Computed values

Crystal & System & Theory & Remark & Distance from 6-fold coordinated lanthanum to the nearest sulfur atom [angstrom] & d$_{max}$(La–S) for 6-coordinated La [angstrom] & Cu–S separation, Cu with coordination 3 [angstrom] \\
\hline
a CuInP2S6-type monolayer of CuLaP2S6 & relaxed from a polar start, dipole pointing down & r²SCAN+rVV10 & not checked against measurements; another form is lower than the polar one & 2.88 & 3.00 & 2.26 \\